{"compound": "K4Ru4Zn2As5", "space_group": "I4/mmm", "method": "r2SCAN+rVV10", "calculated density [g cm⁻³]": 5.56, "cohesive energy E_c [eV atom⁻¹]": 3.61, "DOS at the Fermi level [per eV per atom]": 0.46}
{"compound": "BaIr2B2", "space_group": "I4/mmm", "method": "PBE", "calculated density [g cm⁻³]": 10.07, "energy relative to the most stable decomposition products [meV per atom]": -38, "cohesive energy E_c [eV atom⁻¹]": 6.32, "DOS at the Fermi level [per eV per atom]": 0.25}